DFT results

[r2SCAN+rVV10] CsNaGa2Sb7As in No. 31: volume = 32 Å³/atom
[r2SCAN meta-GGA] CsSrAsO3 in No. 143: volume = 21 Å³/atom